Calculated properties

crystal	space group	theory	heat of formation [eV per atom]
HfTa₂Se₆	No. 12	r2SCAN+D4	-1.1
CaMg₈Ga₄	No. 139	r2SCAN+rVV10	-0.2
CaPtAl	No. 62	DFT-r2SCAN	-1.0
CaDy₃Mn₄Si₄	No. 99	DFT-r2SCAN	-0.6